TaZnGaMg in I-4m2 / MACE-MPA-0 (machine-learned potential) / polycrystalline shear modulus in the Voigt-Reuss-Hill approximation: 61.11 GPa / VRH-averaged elastic modulus E: 154.9 GPa / elastic constant C11: 167.2 GPa / elastic constant C12: 83.71 GPa / elastic constant C13: 84.85 GPa / elastic constant C33: 158.0 GPa